Simulation summary

[DFT-r2SCAN] rhombohedral Y2Ag2Zn15 (R-3m, #166): reflectance (450 nm) = 62 %, reflectance (550 nm) = 56 %, reflectance (633 nm) = 55 %, reflectance (650 nm) = 56 %
[DFT-r2SCAN] Heusler ScPd2Sn: reflectance (450 nm) = 33 %, reflectance (550 nm) = 41 %, reflectance (633 nm) = 57 %, reflectance (650 nm) = 60 %
[DFT-r2SCAN] Ba5LaPd4 (C2/m): reflectance (450 nm) = 37 %, reflectance (550 nm) = 42 %, reflectance (633 nm) = 46 %, reflectance (650 nm) = 45 %
[DFT-r2SCAN] orthorhombic Y3Pd3Cu (Imm2, #44): reflectance (450 nm) = 48 %, reflectance (550 nm) = 46 %, reflectance (633 nm) = 54 %, reflectance (650 nm) = 55 %